Simulation summary

| compound | symmetry | system | theory | remark | result |
|---|---|---|---|---|---|
| the reaction AlH(CH3)Cl* → Al(CH3)Cl* + H* on Al/Cu-terminated η2-CuAl(001) (axes b < c < a) | - | - | rev-vdW-DF2 | this method missed its lab check | E<sub>TS</sub> − E<sub>IS</sub>, with the adsorbed reactant as initial state 0.73 eV; E<sub>TS</sub> relative to the gas-phase reactant -1.32 eV |
| amorphous In-Ga-Zn-O (In:Ga:Zn = 3:2:1) | - | In atom (bonded to 6 O; 2.56 Å from the defect) at interstitial H (charge -1; as a hydroxyl; nearest metals In at 2.6 Å, Ga at 2.6 Å, In at 2.6 Å, In at 2.6 Å and Ga at 2.9 Å) | HSE06 on r²SCAN geometries | such values missed their lab check, which had only other elements; a learned potential made the glass; it may ionize in a larger cell; metals trap two of the electrons, and in HSE06 such forms are almost never as stable as charge +1 | indium-115 quadrupolar coupling C_Q 247 MHz |
| amorphous In-Ga-Zn-O (In:Ga:Zn = 2:1:1) | - | In atom (with a share of the trapped electrons; neighbours O at 2.10, 2.13, 2.25 and 2.35 Å; nearest metal Ga at 2.65 Å; 1.73 Å from the defect) at an O vacancy with one H 2.6 Å away (charge -1; as H on metal; the missing O was bonded to 1 In, 1 Ga and 2 Zn; the metals nearest to the vacant site are Ga at 1.6 Å, In at 1.7 Å, Zn at 2.2 Å, Zn at 2.3 Å and Zn at 3.6 Å) | r2SCAN | such values missed their lab check, which had only other elements; a learned potential made the glass; metals trap two of the electrons, and in HSE06 such forms are almost never as stable as charge +1; the sign means little, as η is near 1 | indium-115 quadrupolar coupling C_Q -244 MHz; quadrupole asymmetry parameter η 0.96 |
| bare InP(110) surface | - | etch step ClF3(g) → ClF2 (on 2 In) + F (on 1 P) (ClF3 breaking its Cl-F bond), 1.47 nm² cell | rev-vdW-DF2//r²SCAN+rVV10 | not checked against measurements | ΔE from the separated reactants to the product -4.54 eV |
| Al<sub>2</sub>O<sub>3</sub>/GaN(0001) stack | - | Ga atom (bonded to 1 H at 1.64 Å and 3 N at 1.94 to 1.97 Å; bonded to the added H; 0.9 Å into the GaN from the interface at the Ga face (0001) of GaN) at an O vacancy with added 2 H (charge 0; 0.7 Å into the amorphous Al2O3 from the interface at the Ga face (0001) of GaN) in a stack | HSE06 ΔSCF | atoms' shifts narrowly missed their lab check; one small model of the interface; the glass has partly ordered | Ga 2p BE shift (reference: mean line position inside defect-free GaN) 0.09 eV |
| cubic boron arsenide | F-43m | B-site Ni, net spin 2 μB at charge -1 and 1 μB at charge -2 | HSE06 | such values missed their lab check | full width at half maximum of the emission band at 0 K for hole capture at charge -2 0.13 eV |
| stibnite Sb2S3 | Pnma | interstitial Li | r²SCAN+rVV10 with HSE06 band edges | the carriers may be the host's own; a lower state may be missing; a further charge may be stable | stable dopant charge state q (the only one) 1 e |
| amorphous In-Ga-Zn-O (In:Ga:Zn = 2:1:3) | - | Ga atom (bonded to 4 O at 1.82 to 1.90 Å) (the higher in coupling of 2 such), defect-free, quenched sample 7 | LAK on r²SCAN geometries | such values missed their lab check; a learned potential made the glass | ⁷¹Ga quadrupolar coupling constant C_Q 19.7 MHz |
| cubic yttria | - | Y-site vanadium, charge +2, on the Y site with 6 O at 2.25 to 2.33 Å, atom: Y with 6 O at 2.21 to 2.54 Å, 4.0 Å from the defect | HSE06 ΔSCF on r²SCAN geometries | such values missed their lab check, which had only other elements | yttrium 3d core-electron binding energy minus its value at the same site in the defect-free lattice 0.75 eV; Y 3d core-level binding energy shift relative to the average over Y sites in the perfect crystal 0.72 eV |
| interstitial Fe in amorphous HfO<sub>2</sub> | - | charge 0, mean over cells' lowest sites | r2SCAN | not checked against measurements; a learned potential made the glass; charge or spin leaves the guest in some cells; the glass settled further in some cells | E<sub>sol</sub> (ref. bulk Fe) 2.39 eV; formation energy with μ_Fe set to the energy of an isolated Fe atom -2.24 eV |
| Si–C acid hydrolysis by H<sub>3</sub>O⁺(aq) in SiC or SiCO modeled as a Si(OH)<sub>3</sub>-CH<sub>2</sub>Si(OH)<sub>3</sub> cluster | - | 3 further explicit waters, etchant at 1 mol/L, dissociative path | ωB97M-V/SMD//B3LYP-D4 | this method missed its lab check; no saddle was found, so a constrained structure stands in for it; probably too high, as the hydronium must stay beside the bond | electronic energy of the third transition state relative to the separated reactants, Si-O forms and H transfer 85.4 kJ/mol |
| 2H-WS2 (P63/mmc) with V on 3.12% of the W sites (5.7×10²⁰ cm⁻³) | - | bulk layered crystal, periodic array of neutral dopants, at the undoped r2SCAN+rVV10 lattice, no spin-orbit coupling | r²SCAN on r²SCAN+rVV10 geometries | the same calculation in HSE06 missed its lab check | optical effective mass of holes m*<sub>opt</sub> 0.789 m₀; bare plasma frequency ω<sub>p</sub> 1.00 eV |
| sapphire (aluminum oxide) | - | Al-site La next to Al-site Y, charge -1, spin 1/2, about C1 symmetry, nucleus: Al with 6 O at 1.78 to 2.06 Å, 4.89 Å from the atom with the most spin | HSE06 | the isotropic part lacks core polarization | smallest-magnitude principal value of the ²⁷Al hyperfine tensor 44.8 MHz; aluminum-27 A-tensor principal value ranked second by magnitude 44.9 MHz; largest-magnitude principal value of the ²⁷Al hyperfine tensor 49.9 MHz |
| clean copper (110) surface | - | ordered monolayer of the thiol C8H18S (R-SH → RS* + ½ H2, R = octyl), 5.58 molecules per nm², 1 per cell | rev-vdW-DF2 | this kind of calculation missed its lab check; without the metal adatoms that real thiolates bind | molecular layer thickness, taken as the vertical distance from the uncoated surface's top atom to the layer's top atom, H not counted 11.3 Å |
| interstitial In near the interface of amorphous Al2O3 on amorphous InGaZn4O7 | - | 4.6 Å into the amorphous Al2O3 from interface 1, bonded to 5 O at charge +3, bonded to 1 Al + 3 O at charge +1, Fermi level at the VBM of amorphous InGaZn4O7, against tetragonal In | r2SCAN | one site in one model; not converged with the cell's size; not checked against measurements | defect formation energy in charge state +2 -1.52 eV |
| In diffusion along the coincidence interface of Ru(0001) with Ti-terminated TiN(111) | - | matched at 16:13 surface cells, rotated by 13.9°, TiN strained by 0.3% and 0.3% | r2SCAN | this method missed its lab check; an idealized interface | activation energy for migration of the In–vacancy pair on Ru sites along [2-1-10] 2.46 eV; activation energy for migration of the In–vacancy pair on Ru sites along [01-10] 2.46 eV |
| alpha-quartz SiO2 | P3221 | C on O's site next to interstitial Li, net spin 0 μB at charge +3 and 1 μB at charge +2 | DD-r²SCAN | the same atoms are lower as another defect; one charge is never the lowest (negative U); the pair isn't bound at some charges; an unsure charge correction; such values missed their lab check | emission linewidth at 0 K for electron capture by the +3 charge state 0.82 eV; full width at half maximum of the emission band at 0 K for hole capture at charge +2 0.81 eV |
| Sc in place of one Ni atom in the top plane of the Ni-terminated δ-Ni2Si(100) surface | - | axes b < a < c | rev-vdW-DF2 | - | Sc height above the topmost atoms of the clean surface 0.53 Å; Sc displacement from the ideal lattice site 0.55 Å; distance between Sc and the closest Si atom 2.65 Å; distance between Sc and the closest Ni atom 2.70 Å; net Bader charge of Sc 1.36 e; maximum atomic displacement d<sub>max</sub> in the host 0.33 Å |
| bond scission in adsorbed SiCl<sub>2</sub>N(CH<sub>3</sub>)<sub>2</sub> yielding SiClN(CH<sub>3</sub>)<sub>2</sub>* + Cl* on the Ni/Si termination of NiSi(010) (Miller indices for b < a < c) | - | - | rev-vdW-DF2 | not checked against measurements | reaction energy relative to isolated adsorbed species, without coadsorbate interactions -0.81 eV |
| a rearranged form of bare C54-TiSi2(001), after adsorbing 3.8 I per nm² | - | 1.57 nm² cell | r²SCAN+rVV10 | a rebuilt layer, which a real surface needn't reach; from a provisional projection; r2SCAN+rVV10's magnetism here may be an artefact | avg. ICOHP of intact Ti–Si/Ti–Ti back bonds, before modification, surface Ti binding 1 added I -1.92 eV; bond-averaged ICOHP after surface treatment for the surviving backbonds to Si and Ti of a surface Ti atom with 1 newly attached I -1.70 eV |
| chd adsorbed on Ru(0001) precovered with 1.3 dmpd per nm² | - | 1.59 nm² cell, chd: 1,3-cyclohexadiene, dmpd: 2,4-dimethylpentadienyl | rev-vdW-DF2 | this method missed its lab check on clean surfaces | energy of adsorption (negative = exothermic) -2.12 eV |
| am-In<sub>2</sub>O<sub>3</sub> | - | O atom (bonded to 4 In; 3.58 Å from the defect) at interstitial H (charge +1; as a hydroxyl; nearest metals In at 2.6 Å, In at 2.7 Å, In at 2.7 Å, In at 2.9 Å and In at 2.9 Å) | r2SCAN | not checked against measurements; a learned potential made the glass; without the cell's charged background, about 0.2 eV higher per unit of positive charge; with the core hole its sign may differ | O 1s binding energy shift without final-state effects, relative to the O average in the defect-free film 0.45 eV; initial-state ΔBE(O 1s) vs. the same atom without the defect 0.09 eV |
| TiN(001)/a-ZrO<sub>2</sub>/TiN(001) stack with 5.2 extra O atoms per nm² | - | N atom (bonded to 5 Ti at 2.06 to 2.15 Å; 3.1 Å from the defect's centre; in the electrode's outer plane) at N on O's site (2.0 Å into the amorphous ZrO2 from the electrode's outer plane) in a stack | r²SCAN ΔSCF | atoms' shifts narrowly missed their lab check; one small model of the interface | N 1s binding energy shift with respect to the same atom without the defect -0.12 eV |
| thermal ALD of Ir on Ir(100) from Ir(EtCp)(cod), then N2H4 | - | doses: 10 Pa for 2 s then 100 Pa for 10 s, with 5 s purges, cod: 1,5-cyclooctadiene | a mean-field microkinetic model on r²SCAN+rVV10//rev-vdW-DF2 (worse than guessing on published processes) | this model missed its lab check; the model has no sink for the precursor's carbon, so any that stays limits growth; no growth of Ir, with solid C favoured; that may be false, as this functional puts deposition too far uphill | net areal density of Ir atoms added per cycle at 100 °C 0.00 atoms/nm²; net areal density of Ir atoms added per cycle at 200 °C 0.00 atoms/nm²; net areal density of Ir atoms added per cycle at 300 °C 0.00 atoms/nm² |
| F-Si(100)(2×1) with one Si-F bond on each dimer atom | - | one impact of a neutral 25 eV Xe atom, incident along the normal, on a line that passes 1.31 Å from Si 2.5 Å below the top and 0.63 Å from Si 3.9 Å below the top, slab at 0 K, depths below the host's highest atom, negative above it | r²SCAN molecular dynamics | one trajectory, not a mean | lattice kinetic energy of the slab at time 1.3 fs 0.00 eV; lattice kinetic energy of the slab at time 11.6 fs 0.00 eV; lattice kinetic energy of the slab at time 22.3 fs 0.01 eV; lattice kinetic energy of the slab at time 33.2 fs 0.20 eV; lattice kinetic energy of the slab at time 44.5 fs 1.11 eV; lattice kinetic energy of the slab at time 55.9 fs 1.95 eV |
| a-InGaZnO<sub>4</sub> (6.9 OH/nm²) | - | band of the bend of OH bonded to Ga and In (the highest in wavenumber of 3 such; one mode per cell) at the reacting site before the step O-H* + O-SiH2(NEt2)* → (O)2SiH2* + HNEt2 (earlier: SiH2(NEt2)2 binds at O-H and loses NEt2 as HNEt2), 1.2 nm² cell | rev-vdW-DF2 | such values missed their lab check in r2SCAN+rVV10; one small patch, and a learned potential made the glass | harmonic vibrational wavenumber ν̃ 1140 cm⁻¹ |
| Al<sub>2</sub>Sc | Fd-3m | N in an interstitial position next to the Sc vacancy | PBEsol | not checked against measurements; only metastable, as the same atoms are lower as a pair | formation energy relative to the most stable N site in the extreme Al-rich limit, where a native defect has zero formation energy 1.37 eV; formation energy relative to the most stable N site in the extreme Sc-rich limit, where a native defect has zero formation energy 3.28 eV; E<sub>f</sub> − E<sub>f</sub>,min for N sites at mid-range chemical potentials 2.33 eV |
| bare TiN(100) surface | - | surface Ti atom (bonded to 5 N, and to S of the adsorbate; 0.1 Å below the adsorbate-free surface's top heavy atom) beside intact adsorbed SO2, coverage 0.86 per nm² | RPBE ΔSCF on r²SCAN+rVV10 geometries | its lab check passed, but had no case like this; its calibration, in a metal, may not carry over | binding energy of the Ti 2p3/2 photoemission line (zero at the Fermi level, calibrated using one measured line) 454.76 eV |
| AgCl(100) surface | - | reaction Ag* + Cl* + THF(g) → Ag vacancy + AgCl(THF)(g) at a top Ag atom (originally bonded to 4 Cl), 1.81 nm² cell | rev-vdW-DF2//r²SCAN+rVV10 | not checked against measurements; the whole slab distorted, so it may not be the real surface | energy change of the overall reaction per etched atom 1.39 eV |
| P/Rh(110) (single adatom) | - | - | transition-state theory on RPBE with PBEsol's prefactor | the same calculation in r2SCAN+rVV10 missed its lab check on barriers | hopping rate per path in the easiest direction at 25 °C 1.2e+08 s⁻¹; hopping rate per path in the easiest direction at 100 °C 9.1e+08 s⁻¹; hopping rate per path in the easiest direction at 250 °C 8.9e+09 s⁻¹; hopping rate per path in the easiest direction at 400 °C 3.2e+10 s⁻¹ |
| bare wurtzite ZnO(10-10) | - | ordered monolayer of the thiol C11H24OS (R-SH → RS* + H*, R = 11-hydroxyundecyl, H* on a surface anion) | rev-vdW-DF2 | this kind of calculation missed its lab check | packing density with the lowest energy per molecule among 2.98, 3.98 and 4.47 2.98 molecules/nm² |
| Ti substituting for Co at the coincidence interface of B20 CoSi(001) with O-terminated α-quartz SiO2(0001) | - | substituting for Co 0.6 Å from the interface plane, one solute atom per 1.54 nm², matched at 8:7 surface cells, rotated by 0°, SiO2 strained by 2.9% and 1.8% | r2SCAN | not checked against measurements; an idealized interface, with no sites tried inside the SiO2; the partner has distorted; r2SCAN probably overstates its magnetism; the host has moments that may be an artifact; the interface was relaxed in a higher electronic state | energy change on moving the solute from a substitutional site in bulk CoSi to the segregation site -2.54 eV |